SrHN(001) surface (space group Cmcm, No. 63), 10.8 Å slab by r²SCAN → ionization energy 2.71 eV
Rb2VCl4Br2(101) surface (space group I4/mmm, No. 139), 11.5 Å slab by HSE → ionization energy 7.10 eV
BiInO3 (space group Pna21), (100) surface, 11.9 Å film by GGA-PBEsol → ionization energy 6.00 eV
CsUAuSe3 (space group Cmcm), (110) surface, 8.0 Å film by r²SCAN+SOC → ionization energy 4.50 eV
Ca3Ga2O6(101) surface (space group I4/mmm, No. 139), 7.4 Å slab by HSE12 → ionization energy 6.64 eV
Ga2AlBAs4(11-20) surface (space group R3m, No. 160), 9.6 Å slab by BEEF-vdW → ionization energy 5.22 eV
Ni2SeS3, Te replacing Se in a sheet, 1/6 substitution by HSE (remark: doubtful) → ionization energy 5.67 eV
NaHgF3(11-20) surface (space group R3c, No. 161), 11.7 Å slab by GGA-PBEsol → ionization energy 7.18 eV
Cd2STe (space group Pmn21), (100) surface, 13.1 Å film by r²SCAN+D3(BJ) → ionization energy 5.84 eV
MgSiPAs, (010) film, about 8 Å thick ({110} on the underlying tetragonal axes) by r²SCAN → ionization energy 5.38 eV
SrTiF6(11-20) surface (space group R-3m, No. 166), 7.2 Å slab by HSE → ionization energy 11.09 eV
CaAl2Te4(100) surface (space group P4/nbm, No. 125), 12.0 Å slab by GGA-PBEsol → ionization energy 5.58 eV
Li2TlCl3(010) surface (space group Immm, No. 71), 10.2 Å slab by LDA → ionization energy 6.92 eV
FrLuS2, (11-20) film, about 8 Å thick (on the ordered crystal's own axes), with Cs for the outermost Fr by SG4 → ionization energy 4.08 eV
HfTeSe4 (space group P2/m, No. 10), 2D slab, 3L by rVV10 → ionization energy 5.77 eV
GaAlBAs3 (space group Cm), (010) surface, 3.8 Å film by GGA-PBEsol → ionization energy 5.34 eV
SnGeSSe(100) surface (space group Pmmn, No. 59), 8.0 Å slab by GGA-PBEsol → ionization energy 4.64 eV
SnZnSSe, Cd replacing Zn in a sheet, 1/9 substitution by HSE12s (remark: doubtful) → ionization energy 6.28 eV
Hf2CN4(11-20) surface (space group P-3m1, No. 164), 8.8 Å slab by GGA-PBEsol → ionization energy 4.99 eV
AuAlS2 (space group P2/c), (110) surface, 9.4 Å film by HISS → ionization energy 6.71 eV
Li2BrI(010) surface (space group Cm, No. 8), 8.6 Å slab by r²SCAN+D3(BJ)-ATM → ionization energy 6.94 eV
YLuO3(11-20) surface (space group R3c, No. 161), 5.7 Å slab by GGA-PBEsol → ionization energy 5.58 eV
tolbachite (CuCl2) (space group C2/m), sheet, 1 layer by LDA → ionization energy 6.85 eV
BiSb3SeTe5 (space group Cm, No. 8), 2D slab, 2L by rev-vdW-DF2 (remark: doubtful) → ionization energy 4.90 eV
Hf3PtS8 (space group P2/m, No. 10), 2D slab, number of layers: 1 by r²SCAN → ionization energy 6.53 eV
Rb2CaBr4(001) surface (space group C2/m, No. 12), 8.1 Å slab by HSE → ionization energy 6.36 eV
InAl2As2Sb(100) surface (space group I-4m2, No. 119), 8.5 Å slab by HSE → ionization energy 5.32 eV
2H-WTe2, 2D slab, number of layers: 1 by rev-vdW-DF2 → ionization energy 4.91 eV
Ga2AlN3(110) surface (space group C222_1, No. 20), 8.5 Å slab by r²SCAN+D3(BJ)-ATM+SOC → ionization energy 5.87 eV
In2GaAlTe4(100) surface (space group C2, No. 5), 17.6 Å slab by WC → ionization energy 4.84 eV
ZnMoF6 (space group C2/m, No. 12), 2D slab, number of layers: 1 by HLE17 → ionization energy 9.12 eV
CdTe(101) surface (space group P4_2/mnm, No. 136), 11.9 Å slab by r²SCAN → ionization energy 5.66 eV; vs measured: CdTe (F-43m): ionisation energy = 5.9 eV (sum of gap and electron affinity)